First-principles data

compound, space group, system, theory, remark, result
a-MoO3 with 4.1 OH/nm² (Mo native oxide model), -, "tetrakis(dimethylamido)hafnium adsorbed on a full inhibitor layer of acetylacetone (enol) (bound by Hacac + OH* → C5H7O2* + H2O; 4.1 per nm²), less one molecule per cell,, 1.46 nm² cell", r2SCAN+rVV10, "not checked against measurements; includes a rearrangement of the surface; one patch of a glass that a learned potential made; the inhibitor has turned some surface atoms into loose molecules, and may etch", molecular adsorption energy (negative if bound) -1.29 eV
gaseous RhF6, -, name: rhodium hexafluoride, ωB97M-V//ωB97X-D3(BJ), -, change in the anion's energy on relaxing from the neutral's geometry -0.20 eV
dissociative ionization of gaseous Ga(SiH3)3 by electron impact to give Ga(SiH3)2 + SiH3⁺ + 2 e⁻, -, -, CCSD(T)//ωB97X-D3(BJ), not checked against measurements, thermochemical threshold energy at 0 K 10.93 eV
hydroxylated monoclinic HfO2 (-111) facet with 2.3 terminal OH and 2.3 μ-OH groups per nm², -, "C atom (in C5HF6O2; bonded to 3 F and C; one of 2 alike) of reacted hexafluoroacetylacetone (enol) (split into C5HF6O2 (on Hf) and H (on O)), coverage 0.76 per nm²", r2SCAN ΔSCF on r2SCAN+rVV10 geometries, "its lab check passed, but had no case like this; other products may be lower", "core-level C 1s binding energy (from the vacuum level of the adsorbate-free surface, calibrated to one measured line) 297.54 eV"
"amorphous mixed oxide of indium, gallium and zinc in the atomic proportions 4:2:3", -, "O atom (bonded to 1 In and 3 Zn at 1.93 to 2.14 Å), defect-free, quenched sample 6", HSE06 on r2SCAN geometries, such values missed their lab check; a learned potential made the glass, quadrupole coupling C_Q of ¹⁷O -1.78 MHz
F impurity in the bcc-Mo Σ3(110) twist GB, -, one solute atom per 0.84 nm², RPBE, only its sign in r2SCAN was checked against measurements, Rice-Wang change in the work of separation per solute atom (negative if embrittling) (solute at its most stable site on either fracture surface) -4.57 eV
amorphous InGaZnO4 generated with a cooling rate of 3 K/ps, -, "In atom (bonded to 5 O; 2.33 Å from the defect) at an O vacancy holding two H (charge +2; as one H on metal and a hydroxyl; the missing O was bonded to 3 Ga; nearest metals Ga at 1.6 Å, Ga at 2.1 Å, Ga at 2.7 Å, Ga at 2.9 Å and In at 3.4 Å)", r²SCAN, "not checked against measurements; a learned potential made the glass; includes a lasting rearrangement of the glass; without the cell's charged background, about 0.2 eV higher per unit of positive charge; with the core hole its sign may differ", initial-state In 1s binding-energy shift (relative to its element's mean in the defect-free film) 0.06 eV; initial-state In 1s binding-energy shift (relative to the same atom without the defect) 0.56 eV
the reaction CHCCHCCH* + O* → CHCCHCC* + OH* on Ru(0001), -, -, r2SCAN+rVV10//rev-vdW-DF2, not checked against measurements, reaction energy (each species adsorbed separately) 0.83 eV
intermediate in the aqueous oxidation of the Ge-Ge bond of GeH2(OH)-GeH3 (a cluster model of germanium) by H2O2, -, "3 further explicit waters, etchant at 1 mol/L, multistep oxidation; at this point: adduct", ωB97M-V/SMD//B3LYP-D4, -, Ge-Ge Wiberg bond order (bond to the leaving group) 0.95; intrinsic atomic orbital charge on the central Ge 0.68 e; intrinsic atomic orbital charge on the leaving Ge 0.22 e
cubic yttrium oxide, -, "Al incorporated on the Y sublattice, in its lowest form at each charge", DD-r2SCAN, not checked against measurements, "relaxation volume (charge +1, Fermi level at the valence band top) -11.6 Å³; relaxation volume (charge +1, Fermi level at the conduction band bottom) -7.0 Å³"
Si(111) surface with each topmost Si atom bonded to one H atom, -, "etch step (*Si)3Si• + CH2F2(g) → (*Si)3SiF + CH2F(g) (the dangling bond taking F from CH2F2), 1.15 nm² cell", transition-state theory on HSE06-D3(BJ)//r2SCAN+rVV10 with a ωB97M-V cluster correction, r2SCAN+rVV10 missed its lab check on barriers; semilocal DFT tends to lower or remove radicals' barriers, "log10 of the rate of crossing the barrier in s⁻¹ (from the gas at 1 Torr, per free site, 25 °C) -15.8; log10 of the rate of crossing the barrier in s⁻¹ (from the gas at 1 Torr, per free site, 250 °C) -7.6; log10 of the rate of crossing the barrier in s⁻¹ (from the gas at 1 Torr, per free site, 600 °C) -2.9; log10 of the rate constant of crossing the barrier in s⁻¹ (from the adsorbed state, 25 °C) -8.1; log10 of the rate constant of crossing the barrier in s⁻¹ (from the adsorbed state, 250 °C) 0.8"
ZrCl2(NH2)2 → ZrCl2(NH2) + NH2 (gas phase), -, -, B2GP-PLYP-D3(BJ)//ωB97X-D3(BJ), not checked against measurements, bond dissociation energy at 0 K 4.25 eV
Mo-substitutional Co in freestanding ML 2H-MoSe2, -, -, r2SCAN+rVV10, such values missed their lab check, transition level above valence band (0/-1) 1.16 eV; transition level below conduction band (0/-1) 0.41 eV; transition level relative to the vacuum level (0/-1) -4.42 eV; transition level above valence band (-1/-2) 1.94 eV; transition level below conduction band (-1/-2) -0.37 eV; transition level relative to the vacuum level (-1/-2) -3.64 eV
ZnSe, F-43m, "Na on Zn's site at the intrinsic stacking fault on (111), charge -1", r²SCAN, not checked against measurements, "segregation energy (on the site nearest the fault plane, negative if bound, from the side of the polar fault on which the guest's energy is lower) -0.043 eV"
"amorphous mixed oxide of indium, gallium and zinc in the atomic proportions 3:1:1", -, "In atom (bonded to 5 O; 3.49 Å from the defect) at an O vacancy holding one H (charge -1; as H on metal; the missing O was bonded to 2 In and 2 Zn; nearest metals Ga at 1.6 Å, In at 1.6 Å, Zn at 2.1 Å, Ga at 3.2 Å and Zn at 3.4 Å)", LAK on r2SCAN geometries, "such values missed their lab check, which had only other elements; a learned potential made the glass; it may ionize in a larger cell; metals trap two of the electrons, and in HSE06 such forms are almost never as stable as charge +1", quadrupole coupling C_Q of ¹¹⁵In 182 MHz
Rh(311) surface vacancy (fcc), -, ideal cut, RPBE, not checked against measurements, formation energy (against the bulk) 0.40 eV
Si(ads) on the CrB-type CaSi(010) surface (Ca termination), -, "ideal cut, lowest-energy termination", r2SCAN + transition-state theory with r2SCAN vibrations, this method missed its lab check on pure metals' adatoms; uses lower magnetic states in which it wasn't relaxed, "log10 of the defect's own diffusion coefficient in cm²/s at 300 °C (across [001]) -16.7; log10 of the surface mass-transport diffusivity δD in cm³/s at 100 °C (across [001], stoichiometric crystal) -38.1; log10 of the surface mass-transport diffusivity δD in cm³/s at 300 °C (across [001], stoichiometric crystal) -27.9; log10 of the surface mass-transport diffusivity δD in cm³/s at 400 °C (across [001], stoichiometric crystal) -25.1"
perovskite (BaTiO3)_8 containing 2 substitutional Zr at Ti positions, -, "one quasi-random cell, stress-free, space group Cm, pseudocubic axes a ≤ b ≤ c", r2SCAN+rVV10, not checked against measurements; includes local shifts around the defects, mean polar displacement of Ti along a 0.079 Å; mean polar displacement of Ti along b 0.079 Å; mean polar displacement of Ti along c 0.178 Å
C + Zr system (two neutral atoms in free space), -, "lowest electronic state found, spin-unrestricted", scalar-relativistic MP2, unlike r2SCAN's, net number of unpaired spins (0.5 Å apart) 2; net number of unpaired spins (0.6 Å apart) 2
the gas-phase reaction AlCl2(OEt) → AlCl2(OH) + C2H4, -, -, CCSD(T)//PBE0-D3(BJ), not checked against measurements, reaction enthalpy at 298 K 47.8 kJ/mol
transition state of the gas-phase reaction Hf(CH3O)(MeCp)2(CH3) + SiH3OH → Hf(OSiH3)(CH3O)(MeCp)(CH3) + MeCpH, -, "singlet path; second reactant: a molecular model of a lone silanol, in its smallest model; surface modeled: silica; MeCpH: 1-methylcyclopentadiene", ωB97X-D3(BJ), -, Hf-C distance (breaking bond) 2.61 Å; Hf-C Mayer bond order (breaking bond) 0.70; H-O distance (breaking bond) 1.27 Å; H-O Mayer bond order (breaking bond) 0.34; Hf-O distance (forming bond) 2.14 Å; Hf-O Mayer bond order (forming bond) 0.55
β-silicon carbide, -, "Ga incorporated on the C sublattice, charge +2, 3 unpaired electrons, no free-carrier scattering", PBEsol (partly with r2SCAN force constants) + T-matrix and Boltzmann transport, "the same calculation in r2SCAN missed its lab check on dopants that give free carriers; the defect's scattering is probably a little low; leaves out scattering by the defect's spin or reorientation; may not be converged in the phonon mesh; from a small supercell, whose images affect the defect strongly", lattice thermal conductivity at 300 K (1e17 defects/cm³) 479 W/(m K); lattice thermal conductivity at 300 K (1e18 defects/cm³) 454 W/(m K); lattice thermal conductivity at 300 K (1e19 defects/cm³) 363 W/(m K); lattice thermal conductivity at 300 K (1e20 defects/cm³) 189 W/(m K)
reaction of F⁻ with the SiGe oxide cluster model Ge(OH)3-OSi(OH)3 that breaks the Ge–O bond in aqueous solution, -, "3 further explicit waters, etchant at 1 mol/L, associative path", ωB97M-V/C-PCM//B3LYP-D4, this method missed its lab check; the change with temperature is unreliable, "log10 of the Eyring rate per bond in s⁻¹ (80 °C, 1 mol/L of etchant) 3.0"
a-SiO2 with OH:Si = 1:6 (Si36O75H6 cell), -, "one CO2 molecule, at one cell's bottleneck, in a ring of 10 Si and 10 O atoms, centred 2.44 Å from the nearest atom of the undisturbed glass, closest contact C to O 2.59 Å", r2SCAN on r2SCAN+rVV10 geometries, not checked against measurements; the glass is a bond-switching model, "barrier to permeation (highest point of the easiest path through the glass, relative to the free gas) 0.54 eV; barrier to diffusion (highest point of the easiest path through the glass, relative to the lowest site) 0.77 eV"
an O vacancy in a stack of amorphous Ta2O5 between TiN(001) electrodes with 5.2 more O per nm², -, "4.2 Å from the electrode's outer plane at interface 2, in the amorphous Ta2O5, at a site bonded to 2 Ta, 8.6×10¹³ per cm²", HSE06, one site in one model; only metastable here; only its sign was checked against measurements, shift of the electron barrier (positive if the effective work function rises) 0.02 eV
zincite (zinc oxide), -, "Zn vacancy, charge +1, spin 3/2, about C3v symmetry, nucleus: O with 3 Zn at 2.00 to 2.01 Å, with the most spin, mean of 3 alike", PBEsol on HSE06 geometries, -, isotropic ¹⁷O hyperfine coupling a -5.82 MHz; axial ¹⁷O hyperfine coupling b (A∥ = a + 2b) -17.8 MHz; quadrupole coupling eQVzz/h of ¹⁷O -2.51 MHz; net spin on the atom (in its Voronoi cell) 0.428 electrons
surface reaction CH3CHC(ads) → CH2CHC(ads) + H(ads) on the Mo/N-terminated (001) plane of β-Mo2N, -, -, harmonic transition-state theory on RPBE//rev-vdW-DF2, -, log10 of the forward rate constant in s⁻¹ (200 °C) 3.5; log10 of the forward rate constant in s⁻¹ (300 °C) 5.1; log10 of the forward rate constant in s⁻¹ (400 °C) 6.3
OH-covered amorphous SiO2 (4.1 nm⁻²), -, "etch step (*O)2SiF(OH) + HF(g) + HF(g) → (*O)SiF2(OH) + *OH + HF(g) (HF breaking the Si-O back bond, with a second HF as the proton's relay), at a site where one Si atom starts bonded to F at 1.59, O at 1.59, O at 1.61, O at 1.63 Å, 1.45 nm² cell", rev-vdW-DF2//r2SCAN+rVV10, "r2SCAN+rVV10 missed its lab check on barriers; a better way to the gas may need less; one patch of a glass that a learned potential made; one site of one small amorphous model; the reference surface relaxed to a lower form; the surface is metastable, as it has a lower form", "overall barrier (largest rise from any state to a later one, desorption included) 0.87 eV"
β-Si3N4, P63/m, "Mn on Si's site, charge +1, spin 1, about Cs symmetry, nucleus: N with 2 Si at 1.75 to 1.76 Å and 1 Mn at 1.78 Å, 1.78 Å from the atom with the most spin, mean of 2 alike", DD-PBE0 on HSE06 geometries, -, isotropic ¹⁴N hyperfine coupling a -2.65 MHz; axial ¹⁴N hyperfine coupling b (A∥ = a + 2b) 2.11 MHz; quadrupole coupling eQVzz/h of ¹⁴N -1.95 MHz; net spin on the atom (in its Voronoi cell) 0.026 electrons
"SrO/BaO superlattice (rock salt, (001) orientation)", -, "2 and 1 cation planes in turn, stress-free, space group I4/mmm", r2SCAN+rVV10, not checked against measurements, share of O in the valence band edge 0.84; share of Ba in the valence band edge 0.15; share of Sr in the conduction band edge 0.65; share of Ba in the conduction band edge 0.33
single Y adatom on a free-standing pristine InSe monolayer, -, -, r2SCAN+rVV10, this method missed its lab check; may not be converged, energy relative to the free atom (at the transition state for passing through) -2.07 eV; energy relative to bulk Y (at the transition state for passing through) 2.26 eV
reaction of [Ga(H2O)6]³⁺ with C2H3O2⁻ in water to give [Ga(C2H3O2)(H2O)5]²⁺ and H2O, -, "ligand, in any protonation state: acetate", LC-ωPBE-D3(BJ)/SMD//B3LYP-D4 with no outer waters, the same calculation in ωB97M-V/SMD missed its lab check; the method's mean absolute error on like measurements is 8.8 log units, log10 of the binding constant at 25 °C 14.4